Computed values

formula  symmetry  system  method  E_vac − E_F [eV]
TiCu2Ga(110) slab  Fm-3m  film 8.4 angstroms in thickness  HSE03  4.67
Ti2NbMo3(010) slab  Amm2  film 6.5 angstroms in thickness  HISS  4.60
GdCrO4(110) slab  I4_1/amd  film 7.6 angstroms in thickness  r2SCAN meta-GGA  5.06
CuInSn  -  (101)-oriented slab, film thickness ~11 Å, {111}-oriented with respect to the parent cubic axes, Bi in place of the outermost In  v2-sregTM  4.15